Simulation summary

derived from HSE06, and from the study of doping limits (r2SCAN, against HSE06's band edges) gives ε-VO(PO4) in Cc an energy difference between the n-type and p-type doping limits of 2.51 eV.
derived from HSE06, and from the study of doping limits (r2SCAN+rVV10, against HSE06's band edges) predicts that CuAlSnS4 in Imma has an energy difference between the n-type and p-type doping limits of 1.00 eV.
derived from HSE06, and from the study of doping limits (r2SCAN, against HSE06's band edges) predicts that RuSi4P4 in P1 has an energy difference between the n-type and p-type doping limits of 2.01 eV.
derived from HSE06, and from the study of doping limits (r2SCAN+rVV10, against HSE06's band edges) gives AgZnGaSe3 in C222 an energy difference between the n-type and p-type doping limits of 0.58 eV.
derived from HSE06, and from the study of doping limits (r2SCAN+rVV10, against HSE06's band edges) predicts that Sb4Te3Se3 in Cm has an energy difference between the n-type and p-type doping limits of 0.68 eV.
derived from HSE06, and from the study of doping limits (r2SCAN+rVV10, against HSE06's band edges) predicts that GaAl4Sb5 in Imm2 has an energy difference between the n-type and p-type doping limits of 2.10 eV.
derived from HSE06, and from the study of doping limits (r2SCAN, against HSE06's band edges) gives CuGePS in Pca21 an energy difference between the n-type and p-type doping limits of 1.64 eV.
derived from HSE06, and from the study of doping limits (r2SCAN, against HSE06's band edges) gives Ba4ZrN4 in P-1 an energy difference between the n-type and p-type doping limits of 0.91 eV.
derived from HSE06, and from the study of doping limits (r2SCAN, against HSE06's band edges) predicts that brownmillerite-type Sr2In2O5 has an energy difference between the n-type and p-type doping limits of 2.60 eV.
derived from HSE06, and from the study of doping limits (r2SCAN, against HSE06's band edges) gives LiCuIn2Se4 in I-4 an energy difference between the n-type and p-type doping limits of 1.21 eV.
derived from HSE06, and from the study of doping limits (r2SCAN+rVV10, against HSE06's band edges) gives AgHg2InTe4 in I-4 an energy difference between the n-type and p-type doping limits of 0.43 eV.
derived from HSE06, and from the study of doping limits (r2SCAN, against HSE06's band edges) gives cubic GaN an energy difference between the n-type and p-type doping limits of 4.41 eV.
derived from HSE06, and from the study of doping limits (r2SCAN+rVV10, against HSE06's band edges) predicts that chalcopyrite AgGaTe2 has an energy difference between the n-type and p-type doping limits of 1.00 eV.
derived from HSE06, and from the study of doping limits (r2SCAN+rVV10, against HSE06's band edges) gives SrGeSe2 in Pmc21 an energy difference between the n-type and p-type doping limits of 1.43 eV.
derived from HSE06, and from the study of doping limits (r2SCAN+rVV10, against HSE06's band edges) gives Hg2ZnSe3 in Cc an energy difference between the n-type and p-type doping limits of 1.33 eV.
derived from HSE06, and from the study of doping limits (r2SCAN, against HSE06's band edges) gives pyrite-type CdS2 in Pa-3 an energy difference between the n-type and p-type doping limits of 1.72 eV.
derived from HSE06, and from the study of doping limits (r2SCAN, against HSE06's band edges) predicts that CuCd2AlTe4 in I-42m has an energy difference between the n-type and p-type doping limits of 0.67 eV.
derived from HSE06, and from the study of doping limits (r2SCAN+rVV10, against HSE06's band edges) predicts that Ag2CdGeTe4 in I-4 has an energy difference between the n-type and p-type doping limits of 0.37 eV.
derived from HSE06, and from the study of doping limits (r2SCAN+rVV10, against HSE06's band edges) predicts that In5As3Se3 in Pmm2 has an energy difference between the n-type and p-type doping limits of 0.85 eV.
derived from HSE06, and from the study of doping limits (r2SCAN+rVV10, against HSE06's band edges) gives Cd5SeS4 in R3m an energy difference between the n-type and p-type doping limits of 2.65 eV.
derived from HSE06, and from the study of doping limits (r2SCAN, against HSE06's band edges) gives SnIrSe in P21/c an energy difference between the n-type and p-type doping limits of 1.79 eV.
derived from HSE06, and from the study of doping limits (r2SCAN, against HSE06's band edges) predicts that Lu2ZrO5 in P-1 has an energy difference between the n-type and p-type doping limits of 2.34 eV.
derived from HSE06, and from the study of doping limits (r2SCAN, against HSE06's band edges) gives MgB2C2 in Pnnm an energy difference between the n-type and p-type doping limits of 1.98 eV.
derived from HSE06, and from the study of doping limits (r2SCAN, against HSE06's band edges) predicts that LiLaSe2 in R-3m has an energy difference between the n-type and p-type doping limits of 1.83 eV.